PBEsol run on RbLaMo2O8 (space group P4/nnc), neutral Mo vacancy, 24-atom cell (remark: doubtful) finished: calculated width of the largest electronic gap close to E_F = 1.871 eV
DSH run on rhombohedral Sc6MoO12 (space group R-3) finished: calculated width of the largest electronic gap close to E_F = 4.856 eV, calculated energy separation between the highest filled and lowest empty states = 4.856 eV